W₂NbS₃Te₃ in #8
functional: r²SCAN
remark: doubtful: it includes the strain energy of another functional's geometry
formation energy per atom: -0.61 eV atom⁻¹

Sc₅MgN₆ in #12
functional: PET-OMAD-S (machine-learned potential)
formation energy per atom: -1.81 eV atom⁻¹

VTi₂HfO₈ in #71
functional: GGA-PBEsol
formation energy per atom: -3.00 eV atom⁻¹

Mo₂Ta₅ in #166
functional: GGA-PBEsol
formation energy per atom: -0.11 eV atom⁻¹

Al₈Ru in #139
functional: r2SCAN+SOC
formation energy per atom: -0.18 eV atom⁻¹

Sr₄Sb₂N in #139
functional: GGA-PBEsol
formation energy per atom: -0.94 eV atom⁻¹

K2ScSbTe4 in P2/m
functional: DFT-LDA
formation energy per atom: -0.95 eV atom⁻¹

RhCoRu₆Sc₈ in #65
functional: GGA-PBEsol
formation energy per atom: -0.55 eV atom⁻¹